Computed values

Ti2HfScC4 in P2/m
functional: HSEsol
calculated E_g: 0.00 eV

ZnCuAgSiTe4 in I-4
functional: HISS
calculated E_g: 1.81 eV

GeBiTe2Se in C2
functional: HSE06+D3(BJ)
calculated E_g: 0.80 eV

ordered Sn0.5Ge2.5N4 in Pm
functional: PBEsol
calculated E_g: 1.53 eV

ScAuAg in I4mm, -1% uniaxial strain along [110]
functional: LDA
calculated E_g: 0.00 eV

AlGaB2N4 in Amm2, under biaxial strain of -2.25% in the (001) plane, other dimensions fixed
functional: SCAN
calculated E_g: 3.56 eV

MnK2Cl4Br2 in I4/mmm
functional: PBEsol+DMFT
calculated E_g: 1.44 eV

YIn3Sb2S6 in Cm
functional: HSE06
calculated E_g: 1.61 eV